Computed values

compound, space group, theory, remark, "energy of mixing ΔE_mix (reference states: InAl₂P₂Sb and InAl₂As₂Sb, both in space group Imm2) [meV/atom]"
In₂Al₄As₃PSb₂, C2, TPSS, doubtful: it includes the strain energy of another functional's geometry, -0.826